| Formula | Space group | Method | Result |
|---|---|---|---|
| LaSc5In4 | P4/mmm, tetragonal | r2SCAN | width of the hyperbolic region 0.00 eV; absorptive part ε2 of the interband dielectric function averaged from 800 to 2500 nm 39 |
| Sc2FePd9 | P4/mmm | r2SCAN | partial DOS of Sc 3d states at EF per eV and Sc atom 0.39; partial DOS of Fe 3d states at EF per eV and Fe atom 0.52; partial DOS of Pd 4d states at EF per eV and Pd atom 0.50 |
| La2BiF11 | Ibam, orthorhombic | r2SCAN | density 4.65 g/cm3 |
| La2CuTe4 | P21/m, monoclinic | r²SCAN+rVV10 | average La Bader charge 1.72 e; average Cu Bader charge 0.15 e; average Te Bader charge -0.90 e |
| Co4RhAl5 | P4/mmm, tetragonal | r2SCAN | worst-axis ρ0λ 51.3 ×10⁻¹⁶ Ω m² |
| NaNpW2O8 | I-4, tetragonal | r²SCAN+U | modulus of the Np atomic spin moment with SO coupling 3.36 μB; total spin mag. moment incl. SO coupling 3.87 μB per formula unit |
| TiFe2Ir | F-43m | r²SCAN + spin-orbit coupling | μ₀M_spin 1.10 T |
| Ba2Mg3ZnSn4 | P-4m2 | r2SCAN | nearest-neighbour bond length d(Mg–Sn) 2.81 Å; nearest-neighbour bond length d(Zn–Sn) 2.88 Å; nearest-neighbour bond length d(Ba–Sn) 3.70 Å |